Computed values

r2SCAN+rVV10 predicts that ζ-Fe2N-type V2C(110)/pyrochlore Bi2Ir2O7(110) (remark: the work of separation and contact potential missed their lab checks) has a ΔΦ (V2C relative to Bi2Ir2O7) of -0.60 eV.

r2SCAN with spin–orbit coupling predicts that the Mn-Ru compound MnRu (space group Pnma) has a magnetocrystalline anisotropy constant of 0.69 MJ/m³ and an E_MCA of 0.12 meV per magnetic atom.

r²SCAN gives BeGeAsP (space group Cc) a Froehlich coupling parameter of the electron polaron of 0.107, a conduction-band polaron binding energy of 4.6 meV, an electron polaron mass of 0.38 m_0 and a hole polaron effective mass of 0.31 m_0.

HSE06 gives In on Si's site next to Sn on Si's site in diamond cubic Si (space group Fd-3m) an Eb ((In(Si)–Sn(Si))^0 formed from In(Si)^0 + Sn(Si)^0, positive = bound) of 0.11 eV and an Eb ((In(Si)–Sn(Si))^1- formed from In(Si)^1- + Sn(Si)^0, positive = bound) of -0.12 eV.

r²SCAN gives LiPbC2O6 (space group R-3) an effective mass of electrons in the (001) plane of 1.4 m_0.

r²SCAN gives TiSnO4 (space group I41md) (at 300 K) a phonon thermal conductivity in the a direction inside one 100 nm grain of 3.0 W/(m·K), a lattice thermal conductivity along the b axis within a single 100 nm grain of 3.0 W/(m·K) and a c-axis κph within one 100 nm crystallite of 3.0 W/(m·K).

r²SCAN predicts that Al5P3S3 (space group Pmm2) has a n (E ∥ a) of 2.430, a refractive index nb (E ∥ b) of 2.381 and an index of refraction for c-polarized light of 2.409.

r²SCAN gives the calcium tantalum oxide CaTa2O6 (space group P4_2/mnm) (T = 300 K) a cutoff frequency for 50% of the phonon heat transport of 74 cm^-1 and a cutoff frequency for 90% of the phonon heat transport of 274 cm^-1.

r²SCAN predicts that the lithium molybdenum oxide Li2MoO3 (space group C2/m) has a Néel temperature of 272 K.

r²SCAN gives the La-Au-Al compound LaAuAl (space group Pnma) an unsigned quadrupole coupling constant (QCC) of Au of 115 MHz and a max. NQR freq. (Au) of 62.2 MHz.

r2SCAN with HSE06 band edges predicts that Cr on Sc's site in ScVO2(SeO3)2 (space group P21/c) has an E_CBM - E(1−/0) of 0.72 eV.

r²SCAN predicts that Sr5Ge2As (space group I4/mcm) has a Ge 4s electron count per atom (filled states) of 1.7, a mean energy of the filled germanium 4s states measured from the valence band edge of -7.73 eV, a Ge 4p electron count per atom (filled states) of 4.0, a mean energy of the filled germanium 4p states measured from the valence band edge of -1.46 eV, an As 4s electron count per atom (filled states) of 1.8 and a mean energy of the filled arsenic 4s states measured from the valence band edge of -10.14 eV.

r2SCAN with spin–orbit coupling gives Al2GeTe (space group I-42d) an undoped Seebeck coefficient α at 600 K (scattering rate ∝ DOS) of 71 μV/K.

r²SCAN predicts that the Sr-Mg-Au-Ga compound SrMgAuGa2 (space group Imm2) has an electric field gradient Vzz at Au of 17.6 ×10²¹ V/m², a quadrupole asymmetry parameter for gold of 0.35, an unsigned quadrupole coupling constant (QCC) of Au of 233 MHz and a max. NQR freq. (Au) of 119 MHz.

r2SCAN+rVV10 shifted to the HSE06 gap gives Bi2N2Se3 (space group P-1) an α at 589 nm (direct transitions only) of 12 per μm.

r²SCAN gives the scandium gold arsenide Sc2AuAs (space group Cmcm) an electric field gradient Vzz at Au of -36.9 ×10²¹ V/m², a quadrupole asymmetry parameter for gold of 0.23, an unsigned quadrupole coupling constant (QCC) of Au of 488 MHz and a max. NQR freq. (Au) of 246 MHz.

r²SCAN gives the Ti-Nb-Pt-Al compound TiNbPtAl (space group Pmmm) an electric field gradient Vzz at Pt of 21.2 ×10²¹ V/m² and a quadrupole asymmetry parameter for platinum of 0.63.

r²SCAN gives the neutral V(Ta) defect in zirconium tantalum carbide Zr4Ta2C5 (space group C2/m) (Ta-rich limit) (remark: ends as Zr on Ta's site beside a vacancy of Zr) an energy of formation of 5.7 eV.

r²SCAN gives the palladium aluminum iridium oxide PdAlIrO6 (space group P-31c) an unsigned quadrupole coupling constant (QCC) of Ir of 260 MHz and a max. NQR freq. (Ir) of 130 MHz.

r2SCAN with spin–orbit coupling predicts that VFe4Co (space group P4/mmm) has a magnetocrystalline anisotropy constant of -0.67 MJ/m³ and an E_MCA of -0.049 meV per magnetic atom.

r²SCAN predicts that the C(O)–Ba(Hf) center in m-HfO2 (remark: the host may rearrange around Ba_Hf–C_O(+4); Ba_Hf–C_O(+4) may not be converged) has a metastable E(4+/5+) - E_VBM of -0.56 eV and a metastable E(3+/4+) - E_VBM of 2.26 eV.

r²SCAN predicts that MnPdTiSe4 (space group Cm) has a vibrational free energy F_vib at T = 200 K of -1 meV/atom.

r²SCAN gives CdAg2SiSeS3 (space group Cm) a single-axis rms displacement u_rms (Ag, 0 K) of 0.058 Å, a single-axis rms displacement u_rms (Cd, 0 K) of 0.049 Å, a single-axis rms displacement u_rms (Si, 0 K) of 0.049 Å, a single-axis rms displacement u_rms (Se, 0 K) of 0.047 Å and a single-axis rms displacement u_rms (S, 0 K) of 0.054 Å.

r²SCAN predicts that the Ru-Cu-Zn compound Ru2CuZn9 (space group P4/mmm) has a G-modulus of 53.5 GPa, a Young's modulus E of 142 GPa, a negative ratio of transverse to axial strain of 0.33, a modulus of hydrostatic compression of 138 GPa, a universal anisotropy index A^U of 2.7 and a B/G of 2.58.

r²SCAN gives the Cr-Pt-In compound CrPt12In3 (space group P4/mmm) a quadrupole asymmetry parameter for chromium of 0.02.

r²SCAN gives Li2Cu2O(SO4)2 (space group P42) an rms displacement of O along c at 298 K of 0.126 Å and an rms displacement of O perpendicular to c at 298 K of 0.119 Å.

r²SCAN predicts that β-NaFeO2-type MgSiN2 has a powder d_eff of 1.00 pm/V, a d_max for E(2ω) ∥ E(ω) of 1.56 pm/V and a nonlinear optical Miller delta δM of 0.034 pm/V.

r2SCAN with HSE06 band edges gives the N(O) defect in zinc tungsten oxide Zn2WO4 (space group C2/c) (on the 8f position with (x, y, z) = (0.15, 0.29, 0.68)) an E_CBM - E(1−/0) of 1.85 eV.

r²SCAN predicts that Ag3IrF6 (space group P21/c) has an electric field gradient Vzz at Ir of 3.05 ×10²¹ V/m², a quadrupole asymmetry parameter for iridium of 0.30, an unsigned quadrupole coupling constant (QCC) of Ir of 60.2 MHz and a max. NQR freq. (Ir) of 30.5 MHz.

HSE06 predicts that MgCrV3S8 (space group R3m) has a calculated Eg of 1.1 eV.

r2SCAN with spin–orbit coupling predicts that the titanium vanadium arsenide TiVAs2 (space group P-3m1) has a m_orb(V) for M ∥ [−0.06 −0.11 1] of -0.032 Bohr magnetons.

r²SCAN gives the Fe-Ir-Pt compound Fe2IrPt8 (space group C2/m) an electric field gradient Vzz at Ir of -2.17 ×10²¹ V/m², a quadrupole asymmetry parameter for iridium of 0.15, an unsigned quadrupole coupling constant (QCC) of Ir of 42.8 MHz and a max. NQR freq. (Ir) of 21.5 MHz.